Simulation summary

## zinc-blende Si₀.₅Ge₀.₅, gold substituting for silicon (Au_Si), an ordered alloy, charge +1, spin 1, about C1 symmetry, nucleus: Au with 4 Ge at 2.49 to 2.53 Å, part of the defect and with the most spin
HSE06 results
remark: transition-metal guests' couplings missed their lab check; the ground state is unsure; the orbital term is left out, and may be large
principal ¹⁹⁷Au hyperfine value (smallest in size): -28.9 MHz
principal ¹⁹⁷Au hyperfine value (middle in size): -31.4 MHz
principal ¹⁹⁷Au hyperfine value (largest in size): -52.9 MHz
core-polarization part of the isotropic ¹⁹⁷Au hyperfine coupling: -4.34 MHz

## acetylacetone (enol) adsorbed on hydroxylated α-Al2O3(0001), with 5.1 terminal OH and 5.1 bridging OH per nm², molecular adsorption, coverage 0.73 nm⁻²
r2SCAN+rVV10 results
remark: a bond of the surface opens
net Bader charge on the adsorbate: -0.06 e
vacuum level shift on adsorption: -1.50 eV

## Cu substituting for Ni at the Σ3 (111)[11̄0] symmetric tilt boundary in fluorite NiSi₂, area per solute atom of 0.88 nm²
RPBE results
remark: not checked against measurements
Rice-Wang change in the work of separation per solute atom (negative if embrittling) (solute at its most stable site on either fracture surface): 0.28 eV

## copper (Cu) (Fm3̄m, #225), free-standing 1.07 nm thick (100) film, slab of 6 atomic layers, ordered Cl adlayer (7.8 atoms/nm²) on the top surface
RPBE on rescaled r2SCAN geometries results
remark: this method missed its lab check on elements' work functions
work function (mean of the top and bottom faces): 4.81 eV

## amorphous In-Ga-Zn oxide (In:Ga:Zn = 3:2:1), In atom (bonded to 6 O; 3.90 Å from the defect) at interstitial H (charge -1; as H on metal; nearest metals In at 1.8 Å, In at 2.2 Å, Zn at 2.8 Å, In at 3.2 Å and Ga at 3.4 Å)
r2SCAN results
remark: such values missed their lab check, which had only other elements; a learned potential made the glass; usually not the lowest form at this charge
quadrupole coupling C_Q of ¹¹⁵In: 350 MHz
field-gradient asymmetry η: 0.81

## the gas-phase dissociation Cu(nacnac)(OH2) → Cu(nacnac) + H2O, nacnac: N,N'-dimethyl-2,4-pentanediiminato
r2SCAN-D4//ωB97X-D3(BJ) results
remark: not checked against measurements
bond dissociation energy at 0 K: 0.34 eV

## COOH adsorbed on Mo(321) in the presence of 1.2 preadsorbed ethylbenzene molecules per nm², 1.67 nm² cell, PhEt: ethylbenzene
r2SCAN+rVV10//rev-vdW-DF2 results
remark: the same calculation in rev-vdW-DF2 missed its lab check on clean surfaces; the clean surface's cell may differ in width
change in adsorption energy from the clean surface (positive if weaker): -0.05 eV

## the reaction RuOF4* → RuOF3* + F* on Ru(0001) precovered with 11.8 H per nm², 1.02 nm² cell
harmonic transition-state theory on RPBE//rev-vdW-DF2 results
remark: may be too fast, as any rise to the separated fragments isn't counted
log10 of the forward rate constant in s⁻¹ (200 °C): 13.0
log10 of the forward rate constant in s⁻¹ (300 °C): 13.1
log10 of the forward rate constant in s⁻¹ (400 °C): 13.1
log10 of the reaction probability per collision from the gas (300 °C, if the layer doesn't block it): 0.0

## wurtzite zinc(II) oxide, indium-vacancy pair (In_Zn–v_O), ground-state structure at each charge state q
HSE06 results
remark: not checked against measurements
relaxation volume (charge +1, Fermi level at the valence band top): 3.3 Å³
relaxation volume (charge +1, Fermi level at the conduction band bottom): 5.9 Å³
slope of the formation energy with tensile biaxial strain in the (001) plane (charge +1, Fermi level at the valence band top): -37 meV/%
slope of the formation energy with tensile strain under uniaxial stress along [100] (charge +1, Fermi level at the valence band top, minimum over orientations): -16 meV/%
slope of the formation energy with tensile strain under uniaxial stress along [100] (charge +1, Fermi level at the valence band top, maximum over orientations): -8 meV/%

## unpassivated Si(111)-2×2 with adatoms and rest atoms, etch step CCl4(g) → CCl3 (on 1 Si) + Cl (on 1 Si) (CCl4 breaking its C-Cl bond), 1.54 nm² supercell
RPBE//r2SCAN+rVV10 results
remark: not checked against measurements
activation barrier (from the adsorbed state): 0.07 eV
transition-state energy (relative to the separated reactants): 0.28 eV
reverse barrier: 3.08 eV
overall barrier (largest rise from any state to a later one): 0.28 eV

## layered hexagonal phase of BeO with a zinc cation fraction of 25%, constrained to stay flat, unstressed, disorder represented by a single Be₃₆Zn₁₂O₄₈ quasirandom cell
r2SCAN+rVV10 results
effective coordination number of Be: 3.0
mean bond length of Be: 1.576 Å
effective coordination number of Zn: 3.3
mean bond length of Zn: 1.883 Å
effective coordination number of O: 2.5
mean bond length of O: 1.593 Å

## (110) ZnF₂ with one additional ZnF₂ unit, ligand transfer F* + AlCl(CH3)2 → CH3* + AlFCl(CH3), which hands CH3 to the added Zn atom (originally bonded to 5 F), 1.65 nm² supercell
rev-vdW-DF2//r2SCAN+rVV10 results
remark: r2SCAN+rVV10 missed its lab check on barriers; a higher saddle may lie on the way; a more strongly bound state lies off this path; a surface atom is also pulled from its site
overall barrier (largest rise from any state to a later one, desorption included): 1.67 eV

## Be diffusion along the coincidence interface of Rh(111) with Al-terminated α-Al2O3(0001), matched at 3:1 surface cells, rotated by 30°, Al2O3 strained by -2.2% and -2.2%
PBEsol results
remark: the same calculation in r2SCAN missed its lab check; an idealized interface; the cell's two interfaces act on each other across the thin layer
activation energy including any defect formation (along [-101]): 1.53 eV
activation energy including any defect formation (along [1-21]): 1.53 eV
activation energy in the easiest direction minus the bulk's: -1.83 eV
activation energy in the easiest direction minus the bulk's, plus the segregation energy: -3.50 eV

## NbN (P-6m2), Pd migration by the vacancy mechanism, on Nb's site, paired with a vacancy of Nb, rich limits set by the pure elements or spontaneous vacancies, ignoring other compounds
RPBE on r2SCAN geometries results
remark: the same calculation in r2SCAN missed its lab check; diffusion in real samples may be far faster
activation energy of diffusion with equilibrium vacancies (Nb-rich): 4.98 eV
activation energy of diffusion with equilibrium vacancies (N-rich): 3.08 eV

## α-cristobalite SiO₂(101) slab with single (Q3) silanols at a coverage of 4.9 nm⁻², O atom (in FeHO; bonded to H and Fe; accepting an H bond from O) of the adsorbed product of the step O-Fe(C5H5)* + H2O → O-Fe(OH)* + CpH (earlier: FeCp2 binds at O-H and loses Cp as CpH), surface concentration Γ = 0.61 nm⁻²
r2SCAN+rVV10 results
remark: the product may have lower forms
bond length O-H: 0.96 Å
bond length O-Fe: 1.83 Å
hydrogen-bond length from H to its acceptor (accepted from O): 1.61 Å
height above the adsorbate-free surface's top heavy atom: 1.5 Å

## amorphous In-Ga-Zn-O (In:Ga:Zn = 2:1:2), O atom (bonded to 2 In and 2 Zn; 3.02 Å from the defect) at an O vacancy (charge 0; the missing O was bonded to 1 Ga and 3 Zn; nearest metals Zn at 1.2 Å, Ga at 1.9 Å, Zn at 2.3 Å, Zn at 2.6 Å and Zn at 3.6 Å)
LAK on r2SCAN geometries results
remark: such values missed their lab check; a learned potential made the glass
quadrupole coupling C_Q of ¹⁷O: 3.40 MHz

## Si nitride Si-N scission by HCl (Si(NHSiH₃)₂F-NHSiH₃ cluster, aqueous phase), microsolvated by 3 additional H2O, c(preassociated etchant) = 1 mol/L, associative path
r2SCAN-D4/SMD//B3LYP-D4 results
remark: this method missed its lab check; ωB97M-V's Si-N barriers are far below those from measured etch rates
Gibbs energy barrier at 25 °C (largest rise from the reactants or any minimum reached first): 58.4 kJ/mol
log10 of the Eyring rate per bond in s⁻¹ (25 °C, 1 mol/L of preassociated etchant): 2.6

## ScAl (Pm-3m), Ga migration by the vacancy mechanism, on Al's site, paired with a vacancy of Al
r2SCAN results
remark: not checked against measurements; the whole cell distorts, so it may depend on the cell's size; an upper bound; activation energies built on it missed their lab check
migration barrier (in all three dimensions): 2.77 eV
top of the highest hop in which the guest moves (above the lowest guest-vacancy pair): 2.40 eV

## 4H-carborundum (P6₃mc, #186), pair made of fluorine substituting for carbon and vanadium substituting for silicon, 4H polytype, charge -1, spin 3/2, on the hexagonal site of Si and the quasi-cubic site of C, about Cs symmetry, nucleus: V with 1 F at 1.97 Å and 3 C at 2.04 to 2.13 Å, part of the defect and with the most spin
DD-PBE0 on HSE06 geometries results
remark: not checked against measurements
quadrupole coupling eQVzz/h of ⁵¹V: 7.46 MHz

## N DB with three Ga back bonds near the SiO₂/GaN interfaces on the polar faces, 0.9 Å into the GaN from interface 2, the N face, (000-1), of GaN against SiO2, total charge 0, reaction: N-H + H′2 → N-H′ + HH′
r2SCAN+rVV10 + transition-state theory with a kT/h prefactor results
remark: one path at one site in one model; not checked against measurements
log10 of the zero-point-corrected forward rate per second (at 125 °C): -18.1
log10 of the zero-point-corrected forward rate per second (at 400 °C): -5.2
log10 of the zero-point-corrected reverse rate per second (at 125 °C): -18.1
log10 of the zero-point-corrected reverse rate per second (at 400 °C): -5.2

## reaction Ni(tmeda)Cl2(g) + 1/2 N2H4(g) → Ni(s) + tmeda(g) + 1/2 N2(g) + 2 HCl(g), tmeda: tetramethylethylenediamine
rev-vdW-DF2 results
remark: this method missed its lab check, putting depositions too far uphill
electronic reaction energy: 0.54 eV
reaction free energy with each gas at 1 bar (200 °C): -1.29 eV
reaction free energy with each gas at 1 bar (300 °C): -1.59 eV
reaction free energy with each gas at 1 bar (400 °C): -1.91 eV

## fluorinated monoclinic HfO2(-111), with 18.3 F per nm², recoil ejection of O from the surface, kick along the outward normal to the O atom, which has 3 O-Hf bonds to the surface and lies 1.84 Å below the highest atom, 1.31 nm² cell at 0 K
r2SCAN+rVV10 on r2SCAN geometries results
remark: not checked against measurements
frozen-atom removal energy (to take neutral O far away with every atom frozen): 10.01 eV

## H_O defect, a single H in place of O, in a-SnO₂, averaged over sites
DD-PBE0 + transition-state theory with r2SCAN prefactors results
remark: a learned potential made the glass; not checked against measurements; in r2SCAN it would probably ionise first at some sites; leaves out hops that are too fast for the theory, which lowers the mean
log10 of the lowest-barrier hop's rate per second (charge +1, from H on metal to a hydroxyl, at 100 °C): 1.5
log10 of the lowest-barrier hop's rate per second (charge +1, from H on metal to a hydroxyl, at 250 °C): 4.9
log10 of the lowest-barrier hop's rate per second (charge +1, from H on metal to a hydroxyl, at 400 °C): 6.8

## pentatitanium trisilicide (Ti₅Si₃) (P6₃/mcm, #193), iridium substituting for silicon (Ir_Si), chemical potentials bounded by the elemental phases or spontaneous vacancy formation, competing compounds not considered
r2SCAN results
remark: not checked against measurements
solution energy (Ti-rich, Ir from bulk Ir): -1.41 eV
solution energy (Si-rich, Ir from bulk Ir): 0.77 eV

## lanthanum-doped HfO₂ in the polar Pca2_1 phase, La on 6.25% of cation sites with compensating V_O on 1.56% of O sites, (111) thin film, in-plane biaxial strain +3%, one Hf₃₀La₂O₆₃ quasirandom supercell, homogeneous ferroelectric switching with the path passing through the tetragonal polymorph
r2SCAN+rVV10 results
remark: the tetragonal structure is no minimum here, so the path may pass by others
volume per cation site (at the transition state): 34.71 Å³
calculated band gap (at the transition state): 3.81 eV

## amorphous In-Ga-Zn-O (In:Ga:Zn = 2:3:1), O atom (bonded to 1 In, 1 Ga and 1 Zn; 2.74 Å from the defect) at interstitial H (charge -1; as H on metal; nearest metals Zn at 1.6 Å, Zn at 1.8 Å, In at 2.6 Å, Ga at 3.1 Å and Ga at 3.4 Å)
r2SCAN results
remark: such values missed their lab check; a learned potential made the glass; usually not the lowest form at this charge; includes a lasting rearrangement of the glass
quadrupole coupling C_Q of ¹⁷O: 5.32 MHz
field-gradient asymmetry η: 0.53

## O-vacancy complex with 2 N in place of 2 neighboring O, near the interface between amorphous Al₂O₃ and the amorphous InGaZnO₄ beneath it, 0.2 Å into the a-InGaZnO₄ from interface 1
r2SCAN results
remark: one site in one model; involves a charge at which two N have bonded as N2 or its anion; the defect moves or rebonds away from this site; includes a wider rearrangement of the stack; an unsure charge correction; its depth differs with its charge; the same calculation in HSE06 missed its lab check
transition level above valence band of amorphous InGaZnO4 (+6/+5): 0.93 eV
transition level above valence band of amorphous InGaZnO4 (+5/+4): 0.95 eV
transition level above valence band of amorphous InGaZnO4 (+4/+3): 1.40 eV

## intermediate in the aqueous oxidation of the Ge-Ge bond of Ge(GeH3)2(OH)-GeH3 (a cluster model of germanium) by H2O2 with F⁻, 3 further explicit waters, etchant at 1 mol/L, its parts already together, multistep oxidation; at this point: adduct
B3LYP-D4/C-PCM results
Ge-Ge distance (bond to the leaving group): 2.449 Å

## gas-phase formation of Rh(C₂H₅)(PF₃)₂ and Al(C₂H₅)₂Cl from RhCl(PF₃)₂ and Al(C₂H₅)₃ via ligand exchange
ωB97X-D3(BJ) results
Rh-Cl distance (reacting bond in the first reactant): 2.26 Å
Rh-Cl Mayer bond order (reacting bond in the first reactant): 0.86
Hirshfeld charge on the Rh in the first reactant: 0.13 e
Al-C distance (reacting bond in the second reactant): 1.96 Å
Al-C Mayer bond order (reacting bond in the second reactant): 1.03
Hirshfeld charge on the Al in the second reactant: 0.57 e

## a 6-atom Mn cluster on bare RuO2(110), unreacted with the surface
RPBE results
remark: the same calculation in r2SCAN+rVV10 missed its lab check; a larger cell may hold a lower, longer shape; rests on an intact structure that is metastable against reacting with the surface; the slab's magnetism may be an artefact
energy of the heaped or upright form less the flat-lying form: 1.06 eV

## zinc-blende InP (F-43m), Ru on In's site, net spin 0 μB at charge +1 and 1 μB at charge 0
HISS + one-dimensional multiphonon theory with HSE06 coupling results
remark: other routes probably dominate; such values missed their lab check badly, and real capture can be far faster
direct multiphonon capture cross-section at 300 K (hole capture at charge 0): 3.2e-20 cm²

## ruthenium monoaluminide (RuAl) (Pm3̄m, #221), S on Al's site near Al on Ru's site
r2SCAN + defect scattering theory results
remark: not checked against measurements
residual resistivity in the dilute limit: 10.8 μΩ cm per at.%